First-principles data

r2SCAN+rVV10 gives TlYIn2I6 [R3] a number of electrons in occupied 5p states per In atom of 0.9, a number of electrons in occupied 5p states per I atom of 5.3 and an I 5p-band center vs. VBM (occupied states) of -2.04 eV.
r2SCAN+rVV10 gives greenockite (CdS) a number of electrons in occupied 4d states per Cd atom of 10, a Cd 4d-band center vs. VBM (occupied states) of -7.55 eV, a number of electrons in occupied 3p states per S atom of 5.2 and a S 3p-band center vs. VBM (occupied states) of -2.01 eV.